{"formula": "isolated Co adatom on Ta(110) with 25% Ti in the top layer", "xc": "DFT-PBEsol", "remark": "functionals disagree on its spin; the added element's arrangement is assumed", "energy change on exchange with a surface atom [eV]": -0.545}
{"formula": "vanadium adatom on gold (111)", "xc": "r2SCAN+rVV10", "energy change on exchange with a surface atom [eV]": -1.045}